MoAs₂(010) surface (C2/m), 8.2 Å thick film; HSE06; DOS within ~0.2 eV of E_F 0.412 states/eV per atom
FeC6Sn2N6 (P-3), sheet, 1 layer; HSE12s+SOC; calculated min. direct gap 5.373 eV; directionally averaged hole effective mass (harmonic mean) 7.975 mₑ
MgSc₃Au₂ (P4/mmm), neutral magnesium antisite on the scandium site (Mg_{Sc}) (14-fold site), simulation box of 54 atoms; rMS-RPBEl; DOS within ~0.4 eV of E_F 0.753 states/eV per atom
Nb₂VS₆ (Cm); r2SCAN+D3(BJ); bulk modulus 49 GPa
VTaO4 (I41md), neutral Ta vacancy, 36-atom cell; LC-ωPBE; calculated energy gap between occupied and unoccupied states 7.585 eV; net spin magnetic moment per cell 7 μB; largest single-site spin moment (m_max) 1.646 μB
Zr₃N₂S (P6₃/mmc), neutral interstitial nitrogen (Nᵢ), simulation box of 48 atoms; GGA-PBEsol; DOS within ~0.4 eV of E_F 0.335 states/eV per atom
Li₂CdSiO₄ (Pmn2₁); HSE06; calculated largest gap near E_F 4.541 eV; calculated energy gap between occupied and unoccupied states 4.541 eV
Bi₂Sb₄STe₈ (P1), bismuth-site indium (In_{Bi}) (next to 2 S and 4 Te), substitution level 1/4; HSE06+D3(BJ) (remark: doubtful: it includes the strain energy of another functional's geometry); substitutional energy -0.3 eV
K4ZnSb2 (R-3m), (10-10) surface, 8.6 Å film; BEEF-vdW (remark: doubtful: it includes the strain energy of another functional's geometry); surface energy γ 0.3 J/m2
La₅Ir₂Zn₅, (100) slab, about 12 Å thick, orientation given in the ordered crystal's axes, with scandium in place of the outermost lanthanum; GGA-PBEsol; work function 3.1 eV
Gd₃Ni₃AlGa₂ (Amm2); GGA-PBEsol; atomic volume 18 Å³ per atom
Pt₃B₂ (R-3c), boron-site nitrogen (N_{B}), substitution level 1/16; r²SCAN; DOS within ~0.4 eV of E_F 0.214 states/eV per atom
TiAg₂Al, (110) slab, thickness ≈ 8 Å; HSE06; total magnetic moment per atom 0.4 Bohr magnetons per atom
Mn2ZrGe2 (I4/mmm), (100) surface, 5.6 Å film; r2SCAN+rVV10; work function 4.6 eV
Ag2HgSiSeTe3 (Cm), (010) surface, 13.1 Å film; GGA-PBEsol; IP 5.4 eV
CoNi₂ (I4₁/amd); MEAM (force field); atomic volume 11 Å³ per atom
Ta₅Pt(100) surface (C2/m), 4.8 Å thick film; SG4 (remark: doubtful: it includes the strain energy of another functional's geometry); surface energy γ 3.5 J/m2
VAu₆Ag (P4/mmm); r2SCAN+rVV10; DOS within ~0.4 eV of E_F 0.617 states/eV per atom; largest single-site spin moment (m_max) 2.755 μB
chalcopyrite CuGaSe₂ (I-42d), gallium-site beryllium (Be_{Ga}), substitution level 1/10; GGA-PBEsol; substitutional energy 0.0 eV
RuRh4 (C2/m); N12; DOS within ~0.4 eV of E_F 1.291 states/eV per atom
Hf₂Ni₂AlSb (I-42d); HSE06; calculated electronic band gap 0.7 eV
Ti₄VC₂N₃ (R3m), titanium-site tin (Sn_{Ti}) (site 1 of 4), substitution level 1/16; HISS; DOS within ~0.4 eV of E_F 0.243 states/eV per atom
Sc₃AgAl₃Ge₂(10-10) surface (P-62m), 17.5 Å thick film; GGA-PBEsol; surface energy γ 1.3 J/m2
Rb₄IrO₄(100) surface (I4/m), 8.2 Å thick film; r2SCAN+D3(BJ)-ATM (remark: not the ground state); IP 1.4 eV